NiAgCu4 [Cm]
functional: PBE
DOS within ~0.2 eV of EF: 0.415 states/eV per atom

Ni2CrMo [P4/mmm]
functional: PBEsol
remark: doubtful
DOS within ~0.2 eV of EF: 1.269 states/eV per atom
Fermi velocity averaged over the Fermi surface: 2.757 10⁵ m/s

InAgNi [P3m1], +2% uniaxial deformation along [1-100], cell otherwise fixed
functional: PBE
DOS within ~0.2 eV of EF: 0.500 states/eV per atom

CuAl2 [P-3m1]
functional: r2SCAN
DOS within ~0.2 eV of EF: 0.230 states/eV per atom
Fermi velocity averaged over the Fermi surface: 10.42 10⁵ m/s

PbSi2 [C2/m]
functional: vdW-DF-C09
DOS within ~0.2 eV of EF: 0.097 states/eV per atom

Bi2AlGa [R3m]
functional: r2SCAN
remark: doubtful
DOS within ~0.2 eV of EF: 0.019 states/eV per atom

ReSTe [P63mc], keeping the WSTe lattice
functional: PBEsol
DOS within ~0.2 eV of EF: 0.794 states/eV per atom

TiVSi2 [Pmmm]
functional: AM05
DOS within ~0.2 eV of EF: 0.670 states/eV per atom
Fermi velocity averaged over the Fermi surface: 3.939 10⁵ m/s

NiPdSi2 [P4mm], at 3 GPa
functional: r2SCAN
DOS within ~0.2 eV of EF: 0.259 states/eV per atom
Fermi velocity averaged over the Fermi surface: 6.682 10⁵ m/s

L12 AuAg3
functional: PBEsol
DOS within ~0.2 eV of EF: 0.307 states/eV per atom

Ga2TeS [R-3m]
functional: MS2
DOS within ~0.2 eV of EF: 0.419 states/eV per atom
Fermi velocity averaged over the Fermi surface: 8.592 10⁵ m/s

MoTaS2Se2, 2D form, biaxially strained in plane by +1%
functional: PBEsol
DOS within ~0.2 eV of EF: 0.394 states/eV per atom
strain energy: 2.572 meV/atom
mean normal membrane stress (tension positive): 1.401 N/m

NbC [F-43m], +1.5% uniaxial deformation along [111], cell otherwise fixed
functional: PBE
DOS within ~0.2 eV of EF: 0.507 states/eV per atom
Fermi velocity averaged over the Fermi surface: 5.256 10⁵ m/s
strain energy: 2.465 meV/atom
uniaxial stress σ (positive in tension): 4.513 GPa

Nb3Ta2N5 [P-6m2]
functional: PBE
remark: doubtful
DOS within ~0.2 eV of EF: 0.068 states/eV per atom

GeWO5 [Pm], at 12 GPa
functional: AM05
DOS within ~0.2 eV of EF: 0.128 states/eV per atom

Nb2TaN3 [Immm]
functional: WC
DOS within ~0.2 eV of EF: 0.447 states/eV per atom